{"compound": "C-type O₃Y₂", "system": "(Si_Y–V_Y) defect complex", "method": "HSE06", "remark": "the host may rearrange around Si_Y–v_Y(-4); Si_Y–v_Y(-4) may not be converged; some electrons of Si_Y(-2) may be the host's own", "association energy (Fermi level at the conduction band minimum, positive means attraction) [eV]": -0.05}